Computed values

transition-state theory on rev-vdW-DF2//r2SCAN+rVV10 run on bare Mo(110), reaction MoO2Cl2 → MoO2Cl* + Cl* at a full inhibitor layer of butanoic acid (bound by nPrCOOH → C4H7O* + O* + ½ H2; 3.9 per nm²), less one molecule per cell,, 1.54 nm² cell, gas at 10 Pa (remark: not checked against measurements; the product can fall back, so it assumes a further step that takes 1 s; with estimated vibrations) finished: common logarithm of the net per-site reaction rate in s⁻¹ at 250 °C, competition from other reactions ignored = -3.2, common logarithm of the net per-site reaction rate in s⁻¹ at 400 °C, competition from other reactions ignored = -2.5, common logarithm of the net per-site reaction rate in s⁻¹ at 550 °C, competition from other reactions ignored = -2.6
transition-state theory on optB88-vdW//r2SCAN+rVV10 run on AlN(0001), with NH2 on three in four of the top Al atoms and NH3 on the rest, carrying the product of N-H* + MoF6 → N-MoF5* + HF, reaction MoF5* + H2 → MoHF4* + HF, 1.00 nm² cell, gas at 10 Pa (remark: not checked against measurements; a lower path may exist; the adsorbed by-product has given its proton to another atom; the polar slab has an unscreened field; the precursor's own reaction is doubtful; the reference surface relaxed to a lower form) finished: common logarithm of the net per-site reaction rate in s⁻¹ at 150 °C, competition from other reactions ignored = -14.0, common logarithm of the net per-site reaction rate in s⁻¹ at 250 °C, competition from other reactions ignored = -11.0, common logarithm of the net per-site reaction rate in s⁻¹ at 350 °C, competition from other reactions ignored = -9.0, common logarithm of the net per-site reaction rate in s⁻¹ at 450 °C, competition from other reactions ignored = -7.6
transition-state theory on rev-vdW-DF2//r2SCAN+rVV10 run on W(110) (clean surface), reaction HfCp(NMe2)3 → Hf(C5H5)(NMe2)2* + NMe2* (HfCp(NMe2)3 = (cyclopentadienyl)tris(dimethylamido)hafnium) at a full inhibitor layer of pyridine (bound by pyridine → C5H4N* + ½ H2; 4.7 per nm²), supercell area 1.48 nm², p_gas = 10 Pa (remark: not checked against measurements; from a constrained structure, not a true saddle; the final products' energy is unknown; with estimated vibrations) finished: common logarithm of the net per-site reaction rate in s⁻¹ at 150 °C, competition from other reactions ignored = -67.0, common logarithm of the net per-site reaction rate in s⁻¹ at 250 °C, competition from other reactions ignored = -55.6, common logarithm of the net per-site reaction rate in s⁻¹ at 350 °C, competition from other reactions ignored = -47.8
transition-state theory on HSE06-D3(BJ)//r2SCAN+rVV10 run on methylated amorphous SiO2 (a model of SiOCH), with 2.8 Si-CH3 and 1.4 OH per nm², carrying the product of O-H* + Ru(PhEt)(Et-chd) → O-Ru(PhEt)(Et-chd·H)*, reaction Ru(PhEt)(Et-chd·H)* + H2 → RuH(PhEt)* + Et-chd·H2, supercell area 1.45 nm², p_gas = 10 Pa (remark: not checked against measurements; a higher saddle may lie on the way; a lower path may exist; an unconfirmed saddle; its electronic state is in doubt; one patch of a glass that a learned potential made; the slab may have a lower form; with estimated vibrations) finished: common logarithm of the net per-site reaction rate in s⁻¹ at 150 °C, competition from other reactions ignored = -12.8, common logarithm of the net per-site reaction rate in s⁻¹ at 250 °C, competition from other reactions ignored = -9.8, common logarithm of the net per-site reaction rate in s⁻¹ at 350 °C, competition from other reactions ignored = -7.7, common logarithm of the net per-site reaction rate in s⁻¹ at 450 °C, competition from other reactions ignored = -6.2
transition-state theory on HSE06-D3(BJ)//r2SCAN+rVV10 run on amorphous Si3N4 with 4.3 NH2 and 4.3 NH per nm², reaction [C2H2N3]* + MoO2Cl2 → Cl* + [C2H2N3]MoO2Cl at a full inhibitor layer of 1,2,4-triazole (bound by triazole + NH2* → C2H2N3* + NH3; 3.4 per nm²), less one molecule per cell,, 1.16 nm² cell, gas at 10 Pa (remark: not checked against measurements; its edge-sharing tetrahedra may be unusually reactive; one patch of a glass that a learned potential made; the slab has a lower form; with estimated vibrations) finished: common logarithm of the net per-site reaction rate in s⁻¹ at 250 °C, competition from other reactions ignored = -14.4, common logarithm of the net per-site reaction rate in s⁻¹ at 400 °C, competition from other reactions ignored = -11.2, common logarithm of the net per-site reaction rate in s⁻¹ at 550 °C, competition from other reactions ignored = -9.3
transition-state theory on rev-vdW-DF2//r2SCAN+rVV10 run on Cu(111) (clean surface), reaction Hf(NMe2)4 → C8H23HfN4* + H* (by C-H scission; Hf(NMe2)4 = tetrakis(dimethylamido)hafnium) at a full inhibitor layer of pyridine (bound by pyridine → C5H4N* + ½ H2; 4.7 per nm²), supercell area 1.48 nm², p_gas = 10 Pa (remark: not checked against measurements; a product has no bond to the surface, and might desorb; assumes that the H is carried off; the inhibitors move aside, over an unknown barrier; with estimated vibrations) finished: common logarithm of the net per-site reaction rate in s⁻¹ at 150 °C, competition from other reactions ignored = -32.4, common logarithm of the net per-site reaction rate in s⁻¹ at 250 °C, competition from other reactions ignored = -27.2, common logarithm of the net per-site reaction rate in s⁻¹ at 350 °C, competition from other reactions ignored = -23.7
transition-state theory on rev-vdW-DF2//r2SCAN+rVV10 run on a-Al2O3 with an OH site density of 7.2 sites/nm², reaction O-[C4H12NSi]* + MoCp2H2 → O-MoH(C5H5)2* + [C4H12NSi]H (MoCp2H2 = bis(cyclopentadienyl)dihydridomolybdenum) at a full inhibitor layer of bis(dimethylamino)dimethylsilane (bound by SiMe2(NMe2)2 + H* → SiC4H12N* + C2H7N; 1.8 per nm²), less one molecule per cell,, supercell area 1.11 nm², p_gas = 10 Pa (remark: not checked against measurements; from a constrained structure, not a true saddle; one patch of a glass that a learned potential made; the slab has a lower form; with estimated vibrations) finished: common logarithm of the net per-site reaction rate in s⁻¹ at 150 °C, competition from other reactions ignored = -26.7, common logarithm of the net per-site reaction rate in s⁻¹ at 250 °C, competition from other reactions ignored = -21.9, common logarithm of the net per-site reaction rate in s⁻¹ at 350 °C, competition from other reactions ignored = -18.6
transition-state theory on HSE06-D3(BJ)//r2SCAN+rVV10 run on amorphous HfO2 with 6.7 OH per nm², reaction O-H* + Hf(NMe2)4 → O-Hf(NMe2)3* + HNMe2 (Hf(NMe2)4 = tetrakis(dimethylamido)hafnium) at a full inhibitor layer of hexanethiol (bound by HexSH + OH* → C6H13S* + H2O; 4.2 per nm²), less one molecule per cell,, 1.19 nm² cell, gas at 10 Pa (remark: not checked against measurements; an unconfirmed saddle; one patch of a glass that a learned potential made; the separated products may be too high; with estimated vibrations) finished: common logarithm of the net per-site reaction rate in s⁻¹ at 150 °C, competition from other reactions ignored = -13.2, common logarithm of the net per-site reaction rate in s⁻¹ at 250 °C, competition from other reactions ignored = -12.1, common logarithm of the net per-site reaction rate in s⁻¹ at 350 °C, competition from other reactions ignored = -11.4
transition-state theory on rev-vdW-DF2//r2SCAN+rVV10 run on pristine (100) surface of TiN, reaction MoO2Cl2 → MoO2Cl* + Cl* at a full inhibitor layer of 3-hexyne (bound by hexyne → C6H9* + ½ H2; 2.8 per nm²), less one molecule per cell,, supercell area 1.78 nm², p_gas = 10 Pa (remark: not checked against measurements; its electronic state is in doubt; the product can fall back, so it assumes a further step that takes 1 s; with estimated vibrations) finished: common logarithm of the net per-site reaction rate in s⁻¹ at 250 °C, competition from other reactions ignored = -6.4, common logarithm of the net per-site reaction rate in s⁻¹ at 400 °C, competition from other reactions ignored = -4.7, common logarithm of the net per-site reaction rate in s⁻¹ at 550 °C, competition from other reactions ignored = -3.7
transition-state theory on r2SCAN+rVV10 run on amorphous TiO2 with 4.1 OH per nm², reaction O-[C4H12NSi]* + Hf(NMe2)4 → O-Hf(NMe2)3* + [C4H12NSi]NMe2* (Hf(NMe2)4 = tetrakis(dimethylamido)hafnium) at a full inhibitor layer of bis(dimethylamino)dimethylsilane (bound by SiMe2(NMe2)2 + H* → SiC4H12N* + C2H7N; 2.0 per nm²), less one molecule per cell,, 1.46 nm² cell, gas at 10 Pa (remark: not checked against measurements; from a constrained structure, not a true saddle; one patch of a glass that a learned potential made; the product can fall back, so it assumes a further step that takes 1 s; the true top may be higher; with estimated vibrations) finished: common logarithm of the net per-site reaction rate in s⁻¹ at 150 °C, competition from other reactions ignored = -9.4, common logarithm of the net per-site reaction rate in s⁻¹ at 250 °C, competition from other reactions ignored = -7.1, common logarithm of the net per-site reaction rate in s⁻¹ at 350 °C, competition from other reactions ignored = -8.8
transition-state theory on rev-vdW-DF2//r2SCAN+rVV10 run on amorphous Ta2O5 with 4.7 OH per nm², reaction O-H* + Hf(MeCp)2Me2 → O-Hf(MeCp)Me2* + MeCpH (Hf(MeCp)2Me2 = dimethylbis(methylcyclopentadienyl)hafnium), 1.27 nm² cell, gas at 10 Pa (remark: this method missed its lab check on sticking probabilities; one patch of a glass that a learned potential made; the slab has a lower form; with estimated vibrations) finished: common logarithm of the net per-site reaction rate in s⁻¹ at 150 °C, competition from other reactions ignored = -2.9, common logarithm of the net per-site reaction rate in s⁻¹ at 250 °C, competition from other reactions ignored = -2.8, common logarithm of the net per-site reaction rate in s⁻¹ at 350 °C, competition from other reactions ignored = -2.7, common logarithm of the net per-site reaction rate in s⁻¹ at 450 °C, competition from other reactions ignored = -2.7
transition-state theory on r2SCAN+rVV10 run on Ru(0001) (clean surface), reaction [C6H6N]* + RuCpEt(CO)2 → [C6H6N]Ru(C5H5)Et(CO)* + CO (RuCpEt(CO)2 = dicarbonyl(cyclopentadienyl)(ethyl)ruthenium) at a full inhibitor layer of aniline (bound by aniline → C6H6N* + ½ H2; 1.9 per nm²), supercell area 1.57 nm², p_gas = 10 Pa (remark: not checked against measurements; with estimated vibrations) finished: common logarithm of the net per-site reaction rate in s⁻¹ at 150 °C, competition from other reactions ignored = -18.0, common logarithm of the net per-site reaction rate in s⁻¹ at 250 °C, competition from other reactions ignored = -12.1, common logarithm of the net per-site reaction rate in s⁻¹ at 350 °C, competition from other reactions ignored = -8.3